{"compound": "Ga6In7SbP14", "space_group": "R3", "method": "r2SCANh", "ρ [g cm⁻³]": 4.51}
{"compound": "GaFe2Te", "space_group": "P63/mmc", "method": "DFT-PBEsol", "incompressibility [GPa]": 45}
{"compound": "ordered Mg2.4Zn0.6Pt2", "space_group": "R3m", "method": "DFT-r2SCAN", "V/N [Å³/atom]": 16.9}
{"compound": "Tl2GaAlTe4", "space_group": "I-42m", "method": "the study of doping limits (r2SCAN+rVV10, against HSE06's band edges)", "n-type Fermi-level limit below EC [eV]": -0.21}
{"compound": "Pb2Zr11N10", "space_group": "P-3m1", "method": "DFT-r2SCAN", "enthalpy of formation [eV/atom]": -1.69}
{"compound": "Li5Ba6Cu5MgGe4Si2S24", "space_group": "P1", "system": "P on S's site", "method": "r2SCAN, against HSE06's band edges", "donor ionization energy [eV]": 2.44, "deepest defect level measured from the nearest band edge [eV]": 1.29, "acceptor level above the VBM [eV]": 1.29, "defect capture barrier Eb (classical) [eV]": 0.98}
{"compound": "Al7ScO12", "space_group": "Pc", "method": "DFT-HSE06", "computed energy band gap [eV]": 6.86}
{"compound": "InZn2LiTe4", "space_group": "I-42m", "method": "the study of doping limits (r2SCAN+rVV10, against HSE06's band edges)", "p-type pinning energy relative to the VBM [eV]": 0.54, "n-type Fermi-level limit below EC [eV]": 0.83, "minimum of the electron and hole doping limits [eV]": 0.54}
{"compound": "MoCr2O6", "space_group": "P321", "method": "r2SCAN+U", "maximum on-site magnetic moment [Bohr magnetons]": 2.45, "magnetization [T]": 0.76, "energy gain of the FM state over the most stable alternative spin configuration [meV per magnetic atom]": 12}
{"compound": "Ca3Hf2O7", "space_group": "Cmc21", "system": "interstitial H", "method": "the study of a defect in HSE06 (with r2SCAN's lattice and size correction)", "depth of the hydrogen interstitial donor level below the conduction band edge, from HSE06 [eV]": 2.08, "defect acceptor charge transition level (CTL) relative to EV from the HSE06 hybrid functional [eV]": 4.10, "HSE06 trap depth of the deepest defect level, relative to the nearest band edge [eV]": 2.08, "H⁺ interstitial formation energy at the valence band edge with respect to gas-phase H2 (HSE06 hybrid functional) [eV]": -2.20}
{"compound": "Ga2InTe3", "space_group": "C2/m", "method": "r2SCAN+rVV10", "ρ [g cm⁻³]": 5.44, "energy above the convex hull of competing phases [meV atom⁻¹]": 2, "cohesive energy [eV/atom]": 3.12}
{"compound": "AuNb2N(150) surface", "space_group": "Cmcm", "method": "DFT-PBEsol", "E_surf [J m⁻²]": 1.88}
{"compound": "AgY2LiTe4", "space_group": "P-4", "method": "r2SCAN+rVV10", "ρ [g cm⁻³]": 5.62, "energy above the convex hull of competing phases [meV atom⁻¹]": 30, "cohesive energy [eV/atom]": 4.21}
{"compound": "ScB13C", "space_group": "Ima2", "method": "DFT-HSE06", "computed energy band gap [eV]": 0.68}
{"compound": "ThTi2O6", "space_group": "P-31m", "method": "DFT-HSE06", "magnetization M [μB/atom]": 0.00}
{"compound": "WMo2Ni3Pd3", "space_group": "Ama2", "system": "(001) surface, no spin", "method": "DFT-r2SCAN", "E_surf [J m⁻²]": 2.56}
{"compound": "Ir2W", "space_group": "P21/m", "method": "DFT-r2SCAN", "average formation energy E_f for a vacancy set [eV]": 2.46}
{"compound": "Al4Zn3Pd8Ge", "space_group": "Pm-3m", "method": "DFT-r2SCAN", "ρ [g cm⁻³]": 8.99, "energy above the convex hull of competing phases [meV atom⁻¹]": 53, "cohesive energy [eV/atom]": 4.15, "total density of states (TDOS) at EF [per eV per atom]": 0.31}
{"compound": "VIn5Hg2K8Te16", "space_group": "P-42m", "method": "r2SCAN+rVV10", "incompressibility [GPa]": 22}
{"compound": "InLa3O6", "space_group": "R-3", "method": "HSEsol", "magnetization M [μB/atom]": 0.00}
{"compound": "KSrLaV2O8", "space_group": "R3m", "method": "DFT-r2SCAN", "ρ [g cm⁻³]": 4.53, "energy above the convex hull of competing phases [meV atom⁻¹]": 71, "cohesive energy [eV/atom]": 5.97}
{"compound": "Ga3Fe20B6", "space_group": "Fm-3m", "system": "elements: metals", "method": "DFT-r2SCAN", "minimum anti-site pair energy [eV]": 0.74}
{"compound": "TiWO5", "space_group": "C2", "method": "r2SCAN+U", "enthalpy of formation [eV/atom]": -2.61}
{"compound": "ScMg2Ni", "space_group": "Cmcm", "method": "DFT-r2SCAN", "enthalpy of formation [eV/atom]": -0.17}
{"compound": "BiPd5RhMg5", "space_group": "P4/nmm", "method": "DFT-r2SCAN", "magnetization M [μB/atom]": 0.00}
{"compound": "AlNiSc(121) surface", "space_group": "Imma", "system": "no spin", "method": "DFT-r2SCAN", "WF [eV]": 3.86}
{"compound": "NaB3C2N2", "space_group": "P-6", "system": "(0001) surface", "method": "DFT-r2SCAN", "E_surf [J m⁻²]": 0.24}
{"compound": "Ho3CuSiSe7", "space_group": "P63", "method": "the study of doping limits (r2SCAN, against HSE06's band edges)", "p-type pinning energy relative to the VBM [eV]": 0.34, "n-type Fermi-level limit below EC [eV]": 0.95, "minimum of the electron and hole doping limits [eV]": 0.34}
{"compound": "Pt4Ge2As3Se3", "space_group": "P21", "method": "DFT-r2SCAN", "ρ [g cm⁻³]": 10.29, "energy above the convex hull of competing phases [meV atom⁻¹]": 34, "cohesive energy [eV/atom]": 4.43, "total density of states (TDOS) at EF [per eV per atom]": 0.25}
{"compound": "Na7AuSi4O12", "space_group": "P1", "method": "DFT-r2SCAN", "magnetization M [μB/atom]": 0.00}
{"compound": "TaSrBaRb3O6", "space_group": "C2", "method": "DFT-r2SCAN", "ρ [g cm⁻³]": 5.76, "energy above the convex hull of competing phases [meV atom⁻¹]": 28, "cohesive energy [eV/atom]": 5.13}
{"compound": "rock-salt cadmium selenide(100) surface", "method": "DFT-r2SCAN", "VBM depth below vacuum [eV]": 5.64, "expt.": "CdSe (P63mc): ionisation energy 6.65 eV"}